Calculated properties

Calculations on electrons in Li3AuO3 (P42/mnm) with HSE06+SOC yield a S at carrier concentration 1e+18 cm⁻³ and T = 300 K of -625 μV K⁻¹, a S at carrier concentration 1e+19 cm⁻³ and T = 300 K of -428 μV K⁻¹, a S at carrier concentration 1e+20 cm⁻³ and T = 300 K of -236 μV K⁻¹ and a S at carrier concentration 1e+21 cm⁻³ and T = 300 K of -86 μV K⁻¹.
With r2SCAN+SOC, we obtain for n-type carriers in argyrodite Li6O5PCl a S at carrier concentration 1e+18 cm⁻³ and T = 300 K of -424 μV K⁻¹, a S at carrier concentration 1e+19 cm⁻³ and T = 300 K of -232 μV K⁻¹ and a S at carrier concentration 1e+20 cm⁻³ and T = 300 K of -79 μV K⁻¹.